Computed values

With rev-vdW-DF2//r²SCAN+rVV10, we obtain for 1,2,4-triazole adsorbed on amorphous SiO2 with 4.1 Si-CH3 per nm² (undissociated, 0.69 molecules/nm²) (remark: not checked against measurements; one small patch, and a learned potential made the glass) an adsorption energy, negative when adsorption is favourable of -0.62 eV. Calculations on aniline adsorbed on Co(0001), with a full layer of H in fcc hollows (undissociated, 1.19 molecules/nm²) with r²SCAN+rVV10 (remark: not checked against measurements) yield an adsorption energy, negative when adsorption is favourable of -0.71 eV. With rev-vdW-DF2//r²SCAN+rVV10, we obtain for H2O adsorbed on the hydroxylated monoclinic ZrO2 (001) surface (7.5 bridging OH/nm²) (undissociated, 0.93 molecules/nm²) (remark: not checked against measurements) an adsorption energy, negative when adsorption is favourable of -0.80 eV. With vdW-DF2, we obtain for Mo(NMe2)4 adsorbed on bare TiN(100) (coverage 0.86 per nm², intact) (remark: the same calculation in r2SCAN+rVV10 missed its lab check) an adsorption energy, negative when adsorption is favourable of -1.98 eV. With RPBE-D3//r²SCAN+rVV10, we obtain for clean p(2×2) Si(100) with tilted (buckled) surface dimers and adsorbed HCHO (undissociated, 0.85 molecules/nm²) (remark: the same calculation in r2SCAN+rVV10 missed its lab check) an adsorption energy, negative when adsorption is favourable of -2.05 eV. Calculations on ZnCl2 on clean amorphous InGaZnO4 (undissociated, 0.86 molecules/nm²) with ωB97M-V//r²SCAN+rVV10 (remark: not checked against measurements; one small patch, and a learned potential made the glass) yield an adsorption energy, negative when adsorption is favourable of -2.93 eV. With rev-vdW-DF2//r²SCAN+rVV10, we obtain for MoF6 on an initially clean (100) surface of Si0.5Ge0.5 with tilted (buckled) dimers in a p(2×2) arrangement (undissociated, 0.82 molecules/nm²) (remark: the same calculation in r2SCAN+rVV10 missed its lab check; partly dissociated, with a bond stretched by over 18%; the gap nearly closes, so it's sensitive to the cell and method; one random arrangement of the alloy) an adsorption energy, negative when adsorption is favourable of -1.83 eV. With r²SCAN+rVV10//rev-vdW-DF2, we obtain for C6H6/C54-TiSi2(111) (Si-terminated, Si precoverage 18.4 nm⁻²) (slab cell with a surface area of 1.36 nm²) (remark: the same calculation in rev-vdW-DF2 missed its lab check on clean surfaces; the surface itself rearranges; the layer rearranges into a lower form than its reference; an adsorbed state may be short-lived; the layer is metastable) a surface binding energy of the adsorbate, Eb (negative if bound) of -0.81 eV. Calculations on CH4 on the (101) face of fluorinated anatase TiO2 with 5.2 terminal F and 5.2 bridging F per nm² (undissociated, 0.86 molecules/nm²) with RPBE-D3//r²SCAN+rVV10 (remark: not checked against measurements) yield an adsorption energy, negative when adsorption is favourable of -0.14 eV. With rev-vdW-DF2, we obtain for H2 adsorbed on the bare (111) facet of Rh (undissociated, 1.01 molecules/nm²) (remark: the same calculation in r2SCAN+rVV10 missed its lab check; partly dissociated, with a bond stretched by over 18%; at best metastable, as a reacted form is lower in r2SCAN+rVV10) an adsorption energy, negative when adsorption is favourable of -0.47 eV. With rev-vdW-DF2//r²SCAN+rVV10, we obtain for adsorbed H2O2 on an unsupported WSe2 monolayer (undissociated, 0.66 molecules/nm²) (remark: not checked against measurements) an adsorption energy, negative when adsorption is favourable of -0.19 eV. Calculations on AlF3/CoAl(110) with mixed Al/Co termination with RPBE//rev-vdW-DF2 (remark: the same calculation in rev-vdW-DF2 missed its lab check) yield a surface binding energy of the adsorbate, Eb (negative if bound) of -1.21 eV and an E_form (ref. Al(s), HF(g), H2(g)) of -4.72 eV. With optB88-vdW//rev-vdW-DF2, we obtain for SiHF3 on Si-terminated Mo3Si(110) (remark: the same calculation in rev-vdW-DF2 missed its lab check) a surface binding energy of the adsorbate, Eb (negative if bound) of -0.74 eV and a ΔE_form with HF, SiH4 and H2 gases as the energy reference of -4.81 eV. With rev-vdW-DF2, we obtain for HCl on Co/Si-terminated CoSi(100) in the presence of preadsorbed silicon (16.2 × 10¹⁴ atoms/cm²) (slab cell with a surface area of 1.17 nm²) (remark: this method missed its lab check on clean surfaces; the surface itself rearranges; the layer rearranges into a lower form than its reference; the layer is metastable) a surface binding energy of the adsorbate, Eb (negative if bound) of -0.69 eV. Calculations on Ru(EtCp)2 adsorbed on bare Ir(111) (undissociated, 0.98 molecules/nm²) with vdW-DF2 (remark: the same calculation in r2SCAN+rVV10 missed its lab check; partly dissociated, with a bond stretched by over 18%; at best metastable, as a reacted form is lower in r2SCAN+rVV10) yield an adsorption energy, negative when adsorption is favourable of -0.91 eV. With RPBE//rev-vdW-DF2, we obtain for Hdmap adsorbed on Si-terminated NiSi2(111) (Hdmap: 1-dimethylamino-2-propanol) (remark: the same calculation in rev-vdW-DF2 missed its lab check) a surface binding energy of the adsorbate, Eb (negative if bound) of 0.08 eV and a reaction energy of formation from gaseous CH4, H2O, NH3 and H2 of 5.72 eV. Calculations on CF3COOH adsorbed on the bare (110) facet of Mo (undissociated, 0.89 molecules/nm²) with vdW-DF2 (remark: the same calculation in r2SCAN+rVV10 missed its lab check) yield an adsorption energy, negative when adsorption is favourable of -1.65 eV. With optB88-vdW//rev-vdW-DF2, we obtain for adsorbed Al(CH3)F2 on the Al-terminated γ-TiAl(110) surface (remark: the same calculation in rev-vdW-DF2 missed its lab check) a surface binding energy of the adsorbate, Eb (negative if bound) of -1.92 eV and a formation energy taking Al(s), CH4(g), HF(g) and H2(g) as the reference states of -4.26 eV. With RPBE-D3//r²SCAN+rVV10, we obtain for H2S adsorbed on GaN(10-10), with one OH on each top Ga and one H on each top N (coverage 1.01 per nm², intact) (remark: not checked against measurements) an adsorption energy, negative when adsorption is favourable of -0.41 eV. Calculations on XeF2 adsorbed on germanium (100)-(2×1) terminated with one Cl per dimer atom (undissociated, 0.78 molecules/nm²) with ωB97M-V//r²SCAN+rVV10 (remark: not checked against measurements; at best metastable, as a reacted form is lower in r2SCAN+rVV10) yield an adsorption energy, negative when adsorption is favourable of -0.58 eV. Calculations on SiClI3 adsorbed on Si-terminated PtSi(011) (axes b < a < c) with rev-vdW-DF2 (remark: this method missed its lab check; a pose with a barely broken bond is lower; some starts fell apart, so it may be short-lived) yield a surface binding energy of the adsorbate, Eb (negative if bound) of -0.70 eV and a reaction energy of formation from gaseous HCl, SiH4, HI and H2 of -3.46 eV. With RPBE, we obtain for HF on clean TaC(100) (undissociated, 0.78 molecules/nm²) (remark: the same calculation in r2SCAN+rVV10 missed its lab check; at best metastable, as a reacted form is lower in r2SCAN+rVV10) an adsorption energy, negative when adsorption is favourable of -0.21 eV. Calculations on AlH2(N(CH3)2) adsorbed on Al/Rh-terminated RhAl(110) with r²SCAN+rVV10//rev-vdW-DF2 (remark: the same calculation in rev-vdW-DF2 missed its lab check) yield a surface binding energy of the adsorbate, Eb (negative if bound) of -3.69 eV and a formation energy taking Al(s), CH4(g), NH3(g) and H2(g) as the reference states of -0.94 eV. Calculations on Al(CH2CHCH2)(C2H5)2/IrAl(110) with mixed Al/Ir termination with r²SCAN+rVV10//rev-vdW-DF2 (remark: the same calculation in rev-vdW-DF2 missed its lab check) yield a surface binding energy of the adsorbate, Eb (negative if bound) of -3.39 eV and an E_form (ref. Al(s), CH4(g), H2(g)) of 3.40 eV. With RPA@PBEsol//r²SCAN+rVV10, we obtain for H2O adsorbed on the bare (111) facet of Al (undissociated, 0.91 molecules/nm²) (remark: not checked against measurements) an adsorption energy, negative when adsorption is favourable of -0.23 eV. With r²SCAN+rVV10, we obtain for CoCp(CO)2 adsorbed on 4H-SiC(0001), with one OH on each top Si atom (undissociated, 1.02 molecules/nm²) (remark: not checked against measurements; an idealized termination) an adsorption energy, negative when adsorption is favourable of -0.59 eV. With rev-vdW-DF2, we obtain for SiMe3(NMe2) adsorbed on bare CoSi2(111), ending in a Si-Co-Si trilayer (coverage 0.91 per nm², intact) (remark: not checked against measurements) an adsorption energy, negative when adsorption is favourable of -0.96 eV. Calculations on AlH2(CH3) on Al-terminated Al3Ti(110) with RPBE//rev-vdW-DF2 (remark: the same calculation in rev-vdW-DF2 missed its lab check) yield a surface binding energy of the adsorbate, Eb (negative if bound) of -1.49 eV and an E_form (ref. Al(s), CH4(g), H2(g)) of 0.05 eV. Calculations on GaEt3 adsorbed on fluorinated wurtzite ZnO(10-10), with 11.9 F per nm² (undissociated, 0.75 molecules/nm²) with RPBE-D3//r²SCAN+rVV10 (remark: not checked against measurements; partly dissociated, with a bond stretched by over 18%; the surface is metastable, as it has a lower form; at best metastable, as a reacted form is lower in r2SCAN+rVV10; a bond of the surface opens) yield an adsorption energy, negative when adsorption is favourable of -1.08 eV. Calculations on EtOH adsorbed on bare α-MoO3(010) (undissociated, 0.77 molecules/nm²) with RPBE-D3//r²SCAN+rVV10 yield an adsorption energy, negative when adsorption is favourable of -0.29 eV. With r²SCAN+rVV10, we obtain for NH3 adsorbate on non-crystalline Ta2O5 with an areal density of 4.7 OH groups per nm² (undissociated, 0.79 molecules/nm²) (remark: not checked against measurements; one small patch, and a learned potential made the glass; the surface is metastable, as it has a lower form) an adsorption energy, negative when adsorption is favourable of -1.12 eV. Calculations on Ni(CO)4 on Al/Ni-terminated NiAl(110) in the presence of preadsorbed C2H5 (2.1 × 10¹⁴ cm⁻²) (slab cell with a surface area of 0.94 nm²) with optB88-vdW//rev-vdW-DF2 (remark: the same calculation in rev-vdW-DF2 missed its lab check on clean surfaces; an adsorbed state may be short-lived) yield a surface binding energy of the adsorbate, Eb (negative if bound) of -1.55 eV.